At the MACE-MPA-0 (machine-learned potential) level, AgCs3Br2 (space group I4/mmm, no. 139) shows a bulk modulus B of 6 GPa.
At the DFT (LDA) level, SrCa2Sb2 (space group P-3m1) shows a bulk modulus B of 35 GPa.
According to rigid-ion Morse (force field), Ba2SrZn3O6 (space group C2) has a bulk modulus B of 77 GPa.
At the PET-OMat-S (machine-learned potential) level, CdIr2Ba (space group R-3m, no. 166) shows a bulk modulus B of 75 GPa.
At the DFT-PBEsol level, Ti3Ru4Ta (space group Pmmm) shows a bulk modulus B of 244 GPa.
According to PET-OMat-S (machine-learned potential), CuSc4C2S (space group P-6m2) has a bulk modulus B of 97 GPa.
At the PET-OMat-S (machine-learned potential) level, Al4InSb5 (space group Imm2, no. 44) shows a bulk modulus B of 45 GPa.
At the PET-OMAD-S (machine-learned potential) level, MgAg2SnS4 (space group I-4) shows a bulk modulus B of 57 GPa.
At the DFT-PBEsol level, NbTi3N2 (space group Imm2, no. 44) shows a bulk modulus B of 204 GPa.
At the DFT-PBEsol level, Al3Pd2CuZr3 (space group P-62m, no. 189) shows a bulk modulus B of 142 GPa.
According to PET-OMat-S (machine-learned potential), Co2Zr2Ca (space group I4/mmm, no. 139) has a bulk modulus B of 85 GPa.
According to DFT-HSE06, Pt2ScSi2 (space group C2/m, no. 12) has a bulk modulus B of 173 GPa.
At the SevenNet-0 (machine-learned potential) level, SrBaSi8O18 (space group P312, no. 149) shows a bulk modulus B of 127 GPa.
According to PET-OMat-S (machine-learned potential), LiSbTe2 (space group R-3m, no. 166) has a bulk modulus B of 33 GPa.
At the DFT-PBEsol level, Pb3SnIr2 (space group Pn-3m, no. 224) shows a bulk modulus B of 107 GPa.
At the DFT-PBEsol level, GaAgMg2S4 (space group I-42m, no. 121) shows a bulk modulus B of 64 GPa.